Crystal, Space group, Case, Theory, Remark, Result
2H-WSe2, P63/mmc, "Cl on Se's site next to O on Se's site, 2H polytype, at the measured lattice, charge 0, Cs symmetry, local vibrational mode: the 4th highest of 4, in a phonon gap", r2SCAN meta-GGA, "its lab check passed, but had no case like this", isotope shift of the harmonic wavenumber (³⁷Cl in place of ³⁵Cl at the defect's Cl) -1.3 cm-1
tetragonal GeO2, -, "vacancy–N defect pair (Vac(O)–N(O)), charge +1, nearly C2v symmetry", RPBE at r2SCAN's lattice, -, mean distance from N to 2 Ge neighbours (for the defect's N) 1.789 Å
loss of one hydrogen atom from CH3* to give CH2* + H* on Rh(211) precovered with CH3 at 7.5 per nm², -, 1.07 nm² of surface per periodic cell, harmonic transition-state theory on r2SCAN+rVV10//rev-vdW-DF2, "the same calculation in rev-vdW-DF2 missed its lab check on clean surfaces' barriers; an adsorbed state may be short-lived; the layer rearranges into a higher form than its reference, and a lower one may exist; the slab's lower magnetic state isn't used", "log10 of the backward rate constant in s⁻¹ (300 °C, per site at unit coverages) 8.6"
cassiterite (SnO2), -, "substitutional Co on the Sn site (Co(Sn)), charge -1, spin 2, about D2h symmetry, nucleus: O with 3 Sn at 2.06 to 2.07 Å, 4.65 Å from the atom with the most spin, mean of 2 alike", DD-PBE0 on HSE06 geometries, -, isotropic ¹⁷O hyperfine coupling a -1.56 MHz; axial ¹⁷O hyperfine coupling b (A∥ = a + 2b) -0.40 MHz; quadrupole coupling eQVzz/h of ¹⁷O 6.58 MHz; net spin on the atom (in its Voronoi cell) 0.008 electrons
a-InGaO (In:Ga = 2:1), -, "O atom (neighbours Ga at 2.04 Å (which has 5 O), In at 2.25 Å (6 O), In at 2.28 Å (6 O), In at 2.32 Å (6 O)), defect-free quenched configuration #6, spectral broadening 1 eV, measured ZnO peak used as the energy calibration standard", r2SCAN with a full core hole, such values missed their lab check; a learned potential made the glass, onset of the O K-edge absorption (where the cross-section reaches 0.25 Mb) 531.48 eV; centroid of the O K-edge absorption (over 528 to 548 eV) 537.98 eV; peak energy of the O K-edge absorption (1st of 2 peaks) 533.6 eV; peak energy of the O K-edge absorption (2nd of 2 peaks) 538.1 eV
(0001) face of beta-Si3N4 bearing 6.0 fluorine atoms and 6.0 NH groups per square nanometer, -, "etch step (*N)2(*NH)SiF + COF2(g) → (*N)2SiF2 + *NH(COF) (COF2 breaking the Si-N back bond (to *NH)), computational cell spanning 1.50 nm² in the surface plane", rev-vdW-DF2//r2SCAN+rVV10, not checked against measurements, "adsorption energy before reaction (negative if bound) -0.29 eV; reaction energy (from the separated reactants to the product) 1.66 eV; reaction energy (from the separated reactants to the product, at the best site found) 0.79 eV"
"an NbOI2-type monolayer of NbOFCl (F above, Cl below)", -, "in a form that is antipolar, with alternate rows of cells reversed, on the polar form's lattice", r2SCAN meta-GGA, not checked against measurements, energy relative to the polar form -3.3 meV per 8-atom cell
amorphous phase of Al2SiO5, -, "one Ne atom, at one cell's bottleneck, in a ring of 4 Al, 2 Si and 6 O atoms, centred 1.86 Å from the nearest atom of the undisturbed glass, closest contact Ne to O 2.25 Å", PBE0-D3(BJ) on r2SCAN+rVV10 geometries, not checked against measurements; a learned potential made the glass, "barrier to permeation (highest point of the easiest path through the glass, relative to the free gas) 1.77 eV; barrier to diffusion (highest point of the easiest path through the glass, relative to the lowest site) 1.76 eV"
a-GaZnO (Ga:Zn = 1:5), -, "O atom (of a hydroxyl; neighbours Ga at 1.90 Å (which has 4 O), Zn at 2.08 Å (4 O), Zn at 2.26 Å (5 O); H at 1.012 Å; 1.01 Å from the defect) at interstitial H (charge +1; as a hydroxyl; nearest metals Ga at 2.4 Å, Zn at 2.4 Å, Zn at 2.5 Å, Ga at 2.6 Å and Zn at 2.7 Å)", LAK ΔSCF on r2SCAN geometries, "a learned potential made the glass; without the cell's charged background, about 0.2 eV higher per unit of positive charge", core-level O 1s binding-energy shift (relative to its element's mean in the defect-free film) 1.65 eV
β-Ga2O3, -, "substitutional Re on the Ga site (Re(Ga)), 4-fold O-coordinated Ga site, mean distance 1.84 Å, total magnetic moment 0 μB for q = +4 and 1 μB for q = +3, metastable configuration for q = +3", HSE06 + one-dimensional multiphonon theory, "one vibration describes it poorly; from an extrapolated curve; other routes probably dominate; depends on where the coupling is taken; such values missed their lab check badly, and real capture can be far faster", direct multiphonon capture cross-section at 300 K (electron capture at charge +4) 1.5e-20 cm²; direct multiphonon capture cross-section at 150 K (electron capture at charge +4) 5.5e-21 cm²; direct multiphonon capture cross-section at 450 K (electron capture at charge +4) 7.2e-20 cm²; direct multiphonon capture coefficient at 300 K (electron capture at charge +4) 3.3e-13 cm³/s; activation energy of the capture cross-section near 300 K (electron capture at charge +4) 0.08 eV
bare InP(110) surface, -, "reaction AlMe3 → AlMe2* + Me* (dissociative adsorption), cell cross-section 1.47 nm² parallel to the surface", r2SCAN+rVV10, -, zero-point correction to the activation barrier (from the adsorbed state) -0.01 eV; zero-point correction to the transition-state energy (relative to the separated reactants) 0.06 eV; zero-point correction to the adsorption energy before reaction 0.08 eV; zero-point correction to the reaction energy (from the separated reactants to the product) 0.06 eV
monoclinic ZrO2, P2_1/c, "Sc–Ge defect pair (Sc(Zr)–Ge(Zr)), charge 0, spin 1/2, about C1 symmetry, nucleus: Ge with 6 O at 1.86 to 2.02 Å, part of the defect, 1.86 Å from the atom with the most spin", HSE06 hybrid DFT, "a lower, rearranged state exists; the isotropic part lacks core polarization", isotropic ⁷³Ge hyperfine coupling a 7.75 MHz; axial ⁷³Ge hyperfine coupling b (A∥ = a + 2b) 0.24 MHz
"adsorbed Si3H8 on NiSi(111) (mixed Ni/Si termination, CH2CHCH2 precoverage 1.7 nm⁻²)", -, 1.16 nm² of surface per periodic cell, optB88-vdW//rev-vdW-DF2, the same calculation in rev-vdW-DF2 missed its lab check on clean surfaces, adsorption energy (negative if bound) -0.76 eV
protonolysis reaction SiCl4(g) + CH3CH2OH(g) → SiCl3OCH2CH3(g) + HCl(g), -, -, CCSD(T)//ωB97X-D3(BJ), "the same calculation in ωB97M-V missed its lab check on activation energies; part of the path wasn't followed, so the barrier may be higher", "activation enthalpy at 298 K (from separated reactants, singlet path) 64.5 kJ/mol"
bond scission in SiH3CH3* yielding SiH2CH3* + H* on Si-terminated NbSi2(10-12) after adsorption of an additional 13.7 Si atoms nm⁻², -, 1.53 nm² of surface per periodic cell, rev-vdW-DF2, not checked against measurements; the layer has a lower arrangement that the search missed, reaction energy (each species adsorbed separately) -0.82 eV
a-InGaZnO4 (cooling rate 270 K/ps), -, "Ga atom (bonded to 4 O; to 5 O without the defect; 2.70 Å from the defect) at interstitial H (charge +1; as a hydroxyl; nearest metals Zn at 2.3 Å, Zn at 2.6 Å, In at 2.7 Å, Ga at 2.7 Å and Zn at 2.7 Å)", r2SCAN meta-GGA, such values missed their lab check; a learned potential made the glass, quadrupole coupling C_Q of ⁷¹Ga 12.9 MHz; field-gradient asymmetry η 0.63
the reaction AlH2* → AlH* + H* on η2-CuAl(001), -, -, non-spin-polarized r2SCAN+rVV10//rev-vdW-DF2, the same calculation in rev-vdW-DF2 missed its lab check; these minima needn't be the lowest, forward barrier from the local minimum just before the transition state 0.357 eV; reverse barrier from the local minimum just after the transition state 0.093 eV
polar Pca2₁ phase of HfO2 with 6.25 cat.% Ca and compensating vacancies on 3.12% of O sites, -, "0% biaxial strain relative to the polar phase's (001) plane, lowest-energy orientation for this phase, one Hf30Ca2O62 SQS cell", HSE06 on r2SCAN+rVV10 geometries, not checked against measurements, calculated band gap (counting any defect levels) 5.15 eV
a-GaZnO (Ga:Zn = 5:1), -, "O atom (neighbours Ga at 1.84 Å (which has 4 O), Ga at 1.85 Å (5 O), Ga at 2.02 Å (4 O); 2.54 Å from the defect) at an O vacancy holding two H (charge 0; as two H on metals; the missing O was bonded to 2 Ga and 1 Zn; nearest metals Ga at 1.7 Å, Ga at 1.9 Å, Zn at 2.0 Å, Ga at 3.0 Å and Ga at 3.2 Å)", LAK ΔSCF on r2SCAN geometries, not checked against measurements; a learned potential made the glass, core-level O 1s binding-energy shift (relative to its element's mean in the defect-free film) -0.25 eV
"SiC (polytype 3C, space group F-43m, dopant Se, C-site dopant occupancy 3.12%, concentration 1.5×10²¹ cm⁻³)", -, "periodic charge-neutral doping, pristine r2SCAN lattice constants, SOC not included", LAK on r2SCAN geometries, not checked against measurements, "dopant scattering potential for electrons (rms matrix element times cell volume, between states 1.44 Å⁻¹ apart and 0.00 eV from the band edge) 180 eV Å³"
α-AlF3(01-12) at its sixfold site, -, "reaction Al(dmae)3* → Al vacancy + Al(dmae)3(g) (dmae = 2-dimethylaminoethoxide) at a top Al atom (originally bonded to 6 F), 1.92 nm² cell", ωB97M-V//r2SCAN+rVV10, not checked against measurements; a state may be metastable, desorption energy of the etch product 6.49 eV
gaseous Ta((CH3)3CNH)((CH3)3CN)(N(CH3)2)2, -, -, ωB97X-D3(BJ), -, dipole moment 1.51 D
cristobalite-like GeSe2, I-42d, Sc on Ge's site, HSE06 hybrid DFT, -, "distance from the Sc atom to its nearest neighbour, Se (charge +1) 2.54 Å; displacement of the Sc atom from the lattice site (charge +1) 1.79 Å; distance from the Sc atom to its nearest neighbour, Se (charge -1) 2.55 Å; displacement of the Sc atom from the lattice site (charge -1) 0.01 Å"
reaction Cu(P(CH3)3)(Cp)* → Cu(P(CH3)3)* + (Cp)* on Al-terminated θ-CuAl2(001) precovered with 16.4 H per nm², -, 1.83 nm² of surface per periodic cell, harmonic transition-state theory on r2SCAN+rVV10//rev-vdW-DF2, "the same calculation in rev-vdW-DF2 missed its lab check on clean surfaces' barriers; the surface itself rearranges; the layer rearranges into a higher form than its reference, and a lower one may exist; the saddle has no imaginary mode on a rigid slab; may include a further rebuilding of the surface; may be too fast, as any rise to the separated fragments isn't counted", log10 of the forward rate constant in s⁻¹ (200 °C) 12.1; log10 of the forward rate constant in s⁻¹ (300 °C) 12.6; log10 of the forward rate constant in s⁻¹ (400 °C) 12.9
the reaction Pt(MeCp)(CH3)3(g) + 3/4 HCHO(g) → Pt(s) + cyclo[C(CH2)CHCHCHCH](g) + 3/2 C2H2(g) + 3/4 CO(g) + 17/4 H2(g), -, -, ωB97M(2) with measured sublimation enthalpies, the same calculation in ωB97M-V missed its lab check, reaction enthalpy at 298 K 4.25 eV
the aqueous cleavage of the Si-N bond of Si(NH2)3-NH2 (a cluster model of silicon nitride) by F⁻, -, "1 further explicit water, etchant at 1 mol/L, associative path", ωB97M-V/C-PCM//B3LYP-D4, this method missed its lab check; the change with temperature is unreliable; with so few waters the barrier may be far off; ωB97M-V's Si-N barriers are far below those from measured etch rates, "log10 of the Eyring rate per bond in s⁻¹ (80 °C, 1 mol/L of etchant) 1.3"
pyridine on the bare TiC(100) surface, -, "undissociated, 0.82 molecules/nm²", r2SCAN+rVV10, -, shortest bond from adsorbate N to surface Ti 2.34 Å
"hydroxylated hexagonal La2O3(0001), with 10.0 OH per nm²", -, "Al atom (in AlCl; bonded to Cl, and to 3 O of the surface) of the adsorbed product of the step O-H* + O-AlMeCl* → (O)2AlCl* + CH4 (earlier: AlMe2Cl monomer binds at O-H and loses Me as CH4), coverage 0.83 per nm²", r2SCAN ΔSCF on r2SCAN+rVV10 geometries, "not checked against measurements; one of several forms of this termination; the surface is metastable, as it has a lower form; the product may have lower forms; a little less sure, as it converged slowly", core-level Al 2p3/2 binding-energy shift (relative to Al bonded to 2 C and Cl in gaseous AlMe2Cl) -3.75 eV; final-state (screening) part of the Al 2p3/2 shift (relative to Al bonded to 2 C and Cl in gaseous AlMe2Cl) -1.25 eV
α-cristobalite SiO2(101) surface with 4.9 single silanol groups/nm², -, "reaction O-H* + Al(NMe2)3 → O-Al(NMe2)2* + HNMe2 (first ligand exchange), calculated in a cell of 1.63 square nanometers", rev-vdW-DF2//r2SCAN+rVV10, not checked against measurements, "adsorption energy before reaction (negative if bound) -1.48 eV; reaction energy (from the separated reactants to the separated products) -1.29 eV; reaction energy (from the separated reactants to the separated products, at the best site found) -2.00 eV; reaction energy (from the separated reactants to the adsorbed products, before desorption) -3.04 eV; desorption energy of the gaseous product 1.75 eV"
"In-Ga-Zn oxide (amorphous, 4:2:3 metal atomic ratio)", -, "In atom (with a share of the trapped electrons; neighbours O at 2.13, 2.17 and 2.25 Å; nearest metal In at 2.95 Å; 1.88 Å from the defect) at an O vacancy with one H 3.5 Å away (charge -1; as H on metal; the missing O was bonded to 3 In and 1 Zn; the metals nearest to the vacant site are In at 1.9 Å, In at 2.2 Å, In at 2.2 Å, In at 2.4 Å and Zn at 2.9 Å)", HSE06 ΔSCF on r2SCAN geometries, "not checked against measurements; a learned potential made the glass; it may ionize in a larger cell; metals trap two of the electrons, and in HSE06 such forms are almost never as stable as charge +1; without the cell's charged background, about 0.2 eV higher per unit of positive charge", core-level In 3d binding-energy shift (relative to its element's mean in the defect-free film) -0.56 eV
bare Ir(111), -, "surface Ir atom (bonded to 9 Ir, and to C of the adsorbate; 0.1 Å above the adsorbate-free surface's top heavy atom; one of 3 alike) beside intact adsorbed Ir(acac)3, coverage 0.63 per nm²", r2SCAN+rVV10, -, shortest bond length Ir-Ir 2.67 Å; longest bond length Ir-Ir 2.79 Å; bond length Ir-C (to the adsorbate) 2.17 Å
interstitial O near the interface of SiO2 on Si0.5Ge0.5(001) strained to Si, -, "in Si0.5Ge0.5, 1.7 Å from interface 1, bonds to 2 Si in charge state 0, to 3 Si in charge state -2", HSE06 hybrid DFT, one site in one model; a metastable level; its depth differs with its charge; this method missed its lab check, transition level above valence band of Si0.5Ge0.5 (-1/-2) 0.50 eV; transition level below conduction band of Si0.5Ge0.5 (-1/-2) 0.23 eV; transition level above valence band of amorphous SiO2 (-1/-2) 4.49 eV; transition level below conduction band of amorphous SiO2 (-1/-2) 2.98 eV